Computed values

With r2SCAN, we obtain for orthorhombic Ca5Zr3F22 in No. 18 an ε_s of 11.1.
Calculations on triclinic Al2VO4(PO4) in No. 1 with PBEsol yield an ε_s of 5.0.
With r2SCAN+rVV10, we obtain for monoclinic LiBiCl4 in No. 13 an ε_s of 14.4.
With r2SCAN+rVV10, we obtain for monoclinic RbTe4 in No. 14 an ε_s of 24.2.
With r2SCAN, we obtain for trigonal LiBeSi2P in No. 156 an ε_s of 13.9.
Calculations on monoclinic Ca(OCN)2 in No. 12 with r2SCAN+rVV10 yield an ε_s of 6.9.
With r2SCAN+rVV10, we obtain for tetragonal KNa2(BF4)F2 in No. 119 an ε_s of 5.7.
Calculations on hexagonal SrZrN2 in No. 194 with r2SCAN+rVV10 yield an ε_s of 77.8.
Calculations on CsHgScSe3 in Cmcm with r2SCAN+rVV10 yield an ε_s of 24.4.
Calculations on orthorhombic NaAuTe in No. 67 with r2SCAN+rVV10 yield an ε_s of 10.8.
With r2SCAN+rVV10, we obtain for Tl3SbS3 in R3m an ε_s of 21.8.
With r2SCAN+rVV10, we obtain for orthorhombic LiSCN in No. 62 an ε_s of 8.1.
Calculations on rhombohedral LaSb5O12 in No. 166 with r2SCAN yield an ε_s of 12.1.
With r2SCAN, we obtain for orthorhombic Pb(SCN)Cl in No. 62 an ε_s of 31.1.
Calculations on monoclinic CuScSeS in No. 12 with r2SCAN yield an ε_s of 17.0.
Calculations on tetragonal KNaSe in No. 129 with r2SCAN+rVV10 yield an ε_s of 7.6.